Y<sub>8</sub>CP<sub>3</sub>S<sub>4</sub> (space group R-3m), neutral Y self-interstitial, 32-atom supercell, elemental reference states by r2SCAN+SOC (remark: doubtful: it includes the strain energy of another functional's geometry) -> E<sub>f</sub> 5.38 eV
Ti<sub>6</sub>Ni<sub>7</sub>Al<sub>16</sub> (space group Fm-3m), neutral Ti vacancy, 29-atom supercell, elemental reference states by PBEsol -> E<sub>f</sub> 2.57 eV
Sc<sub>4</sub>AuSe<sub>3</sub> (space group P2/c), neutral Se-on-Sc antisite defect (next to 1 Au and 5 Se), 32-atom supercell, elemental reference states by r2SCAN -> E<sub>f</sub> 1.63 eV
Ni7Sn (space group P-6m2), neutral Ni vacancy (site 3 of 3), 24-atom cell, Ni-rich by MACE-MPA-0 (machine-learned potential) -> E<sub>f</sub> 1.03 eV
Ba<sub>3</sub>Sc<sub>2</sub>O<sub>7</sub> (space group I4/mmm), neutral Ba vacancy (9-fold site), 60-atom supercell, elemental reference states by r2SCAN+SOC (remark: doubtful: a missing or small moment may come from starting with too little spin, or none) -> E<sub>f</sub> 9.47 eV
In<sub>6</sub>N<sub>2</sub>PAs<sub>3</sub> (space group P1), neutral P-on-N antisite defect (site 2 of 2), 24-atom supercell, elemental reference states by HSE06 (remark: doubtful: it includes the strain energy of another functional's geometry) -> E<sub>f</sub> -1.55 eV
Ti3Nb3Ir2 (space group R32), neutral Nb-on-Ir antisite, 32-atom cell, from the pure elements by r2SCAN -> E<sub>f</sub> 2.89 eV
Ga2AlBAs4 (space group Cm), neutral As vacancy (site 4 of 4), 48-atom cell, from the pure elements by LDA (remark: doubtful: it includes the strain energy of another functional's geometry) -> E<sub>f</sub> 3.67 eV
SrAuZn<sub>2</sub>Ga (space group I4mm), neutral Ga self-interstitial, 25-atom supercell, elemental reference states by TM (remark: doubtful: it includes the strain energy of another functional's geometry) -> E<sub>f</sub> 0.98 eV
PdNi<sub>7</sub>GeSi<sub>7</sub> (space group Pm), neutral Si vacancy (site 4 of 7), 32-atom supercell, elemental reference states by rev-vdW-DF2 (remark: doubtful: it includes the strain energy of another functional's geometry) -> E<sub>f</sub> 1.48 eV
InAsS3, neutral As-on-S antisite (next to 2 As and 1 In) in a sheet, 20-atom cell, from the pure elements by SCAN (remark: doubtful: it includes the strain energy of another functional's geometry) -> E<sub>f</sub> 1.30 eV
Hf<sub>3</sub>TiS<sub>5</sub>Se<sub>3</sub>, neutral Se vacancy (site 1 of 3) in a sheet, 36-atom supercell, elemental reference states by PET-OMat-S (machine-learned potential) -> E<sub>f</sub> 1.82 eV
TiPt<sub>2</sub>Al (space group P4/mmm), neutral Al-on-Ti antisite defect, 48-atom supercell at -1% equibiaxial strain parallel to (001), pure elements as reservoirs by optB88-vdW (remark: doubtful: it includes the strain energy of another functional's geometry) -> E<sub>f</sub> 0.54 eV
Ga<sub>7</sub>N<sub>3</sub>As<sub>4</sub> (space group R3), neutral Ga vacancy (site 1 of 3), 42-atom supercell, elemental reference states by r2SCAN+D3(BJ)-ATM -> E<sub>f</sub> 2.98 eV
ZrRuIrAl (space group F-43m), neutral Zr-on-Ru antisite defect, 32-atom supercell, elemental reference states by optB88-vdW (remark: doubtful: it includes the strain energy of another functional's geometry) -> E<sub>f</sub> 2.62 eV
Hf<sub>4</sub>Se<sub>7</sub>Te (space group P3m1), neutral Te self-interstitial, 36-atom supercell, elemental reference states by HSE06+D3(BJ) (remark: doubtful: it includes the strain energy of another functional's geometry) -> E<sub>f</sub> 1.82 eV